Calculated properties

WC gives Ca2CN2Cl2 (space group C2/m) a me* of 1.39 m_e. r2SCAN predicts that AuPO4 (space group I-4) has a me* of 3.46 m_e. r2SCAN predicts that Al4CS4 (space group Cmc21) has a me* of 0.35 m_e. HSE06 predicts that Mg7Se2Te5 (space group R3m) has a me* of 0.23 m_e. rMS-RPBEl gives chalcopyrite BeGeN2 a me* of 0.37 m_e. r2SCAN gives AuSbO4 (space group I-4) a me* of 0.49 m_e. r2SCAN predicts that Cu3Sc3SeS5 (space group P31m) (remark: doubtful) has a me* of 1.28 m_e. SOGGA gives Al4Si4AsP3 (space group Cm) (remark: doubtful) a me* of 0.32 m_e. r2SCAN predicts that RbLi2VO4 (space group I-42m) has a me* of 3.70 m_e. OFR2 predicts that Rb2TaSCl5 (space group I4mm) (remark: doubtful) has a me* of 1.62 m_e. SG4 gives Ca3Ga3Ge2SbO14 (space group P321) a me* of 0.39 m_e. HSE06 gives In2Ga2AsP2Sb (space group P2) a me* of 0.06 m_e. HSE06 gives Ag2MgSnS3Se (space group Cm) a me* of 0.20 m_e. r2SCAN predicts that KRbNa2S2 (space group P4mm) has a me* of 0.31 m_e. MS2 predicts that CdZn4S4Se (space group I-4m2) has a me* of 0.17 m_e. LDA gives Rb2LuGaBr5Cl (space group P1) (remark: doubtful) a me* of 0.60 m_e. PBEsol predicts that Fr2Li2Hg2Te3Se (space group C2) has a me* of 0.09 m_e. SCAN+rVV10 predicts that Li2GaBTe4 (space group I-4) has a me* of 0.55 m_e. PBEsol gives InGa4Al2As7 (space group R3m) (remark: doubtful: the gap is so narrow that the bands may be inverted) a me* of 0.03 m_e. r2SCAN gives Cu4Zn2SiGeSe5S3 (space group P1) a me* of 0.16 m_e. r²SCAN+D4 predicts that Rb4TlF5 (space group I4) has a me* of 1.05 m_e. r²SCAN+rVV10 predicts that AuPbAsO4 (space group P-1) has a me* of 0.66 m_e. AM05 gives Zn2OS (space group I-42d) a me* of 0.16 m_e. r2SCAN gives SnHf2SiO8 (space group C2/m) a me* of 0.42 m_e.